First-principles data

crystal  space group  case  functional  remark  result
In5Ag9  P3m1  Cd_In (site 4 of 5), dopant: Cd, 6.67%  r2SCAN  -  DOS within ~0.4 eV of E_F 0.309 states/eV per atom
Sr4Mg3Zn2  -  (110) film, about 8 Å thick (on the ordered crystal's own axes), with Cd for the outermost Zn  HSE06  -  computed E_gap 0.0 eV
TlVF2  R-3m  -  PBEsol  -  formation energy per atom -1.6 eV/atom
Sr2OTe  Cmcm  (110) surface, 16.2 Å film  HSE06  -  computed E_gap 2.4 eV
TiTa2Sr3O9  P-3m1  -  MACE-MPA-0 (machine-learned potential)  -  bulk modulus 172 GPa
ScCuGe  P-62m  (10-10) surface, 22.3 Å film  PET-OMAD-S (machine-learned potential)  -  surface formation energy 1.8 J/m2
AlB7N4P4  Cm  -  HSE06+D3(BJ)  doubtful: it includes the strain energy of another functional's geometry  formation energy per atom -0.4 eV/atom
ZnCdS2  Cm  (0 1 0) slab, 7.9 Å thin film  PBEsol+D3  doubtful: it includes the strain energy of another functional's geometry  surface formation energy 0.7 J/m2